Computed values

Crystal; Symmetry; System; Theory; Remark; Work function [eV]; experiment
AuAl; P2_1/m, no. 11; (010) surface, 7.0-Å-thick slab; DFT (LDA); -; 4.49; -
IrRh5; -; (100)-oriented film, parent-cubic {111} orientation, with a thickness of about 13 Å; DFT-PBEsol; -; 5.36; -
ε-FeSi-type nickel monosilicide; -; (001) surface, 4.5-Å-thick slab; DFT-PBEsol; -; 4.76; NiSi (Pnma): work function 4.7 eV
LiSr2Ge3; Pnnm, no. 58; (010) surface, 5.9-Å-thick slab; DFT-PBE; -; 2.00; -
TaWMo; Fmm2, no. 42; (100) surface, 6.4-Å-thick slab; DFT-PBE; -; 3.98; -
RhGe; -; (001) film, about 10 Å thick, with As for the outermost Ge; DFT-PBE; -; 4.89; -
NaMo3Se3; P6_3/m, no. 176; (0001) surface, 4.5-Å-thick slab; DFT-PBE; doubtful; 4.22; -
CrMo3C2N2; P-6m2; (11-20) surface, 7.1 Å film; DFT-PBE; doubtful; 4.05; -